First-principles data

alpha-cristobalite SiO2 (101) surface carrying 4.9 × 10¹⁴ single silanols/cm², band of the bend of OH bonded to Si (mixed with the Si-O stretch of OH bonded to Si; the higher in wavenumber of 2 such; one mode per cell) at the reacting site before the step O-SiH2I* + H2O → O-SiH2(OH)* + HI (earlier: SiH2I2 binds at O-H and loses I as HI), 1.6 nm² cell by PBEsol (remark: not checked against measurements; rough, from few k-points) -> infrared intensity per cell, sum of the two in-plane polarizations 95 km/mol